DFT results

Compound	Case	Method	Remark	Pressure coefficient of the transition level's height above the valence band (+1/0) [meV/GPa]	Pressure coefficient of the transition level's depth below the conduction band (+1/0) [meV/GPa]
rhombohedral lanthanum aluminate	interstitial H neighboring Hf replacing Al, ground-state structure at each charge state q	DD-r2SCAN	rough, as the host's stress is far from linear; not checked against measurements	3	-11